Simulation summary

rev-vdW-DF2 predicts that the (100) surface of ordered W₀.₅Mo₀.₅ in Cmmm (t_film = 6.3 Å) has an electronic density of states near the Fermi level (within about 0.2 eV) of 1.282 states/eV per atom. PBEsol predicts that Bi substituting for Si in MoSi in P213 (6.25% Bi) has an electronic density of states near the Fermi level (within about 0.4 eV) of 0.645 states/eV per atom.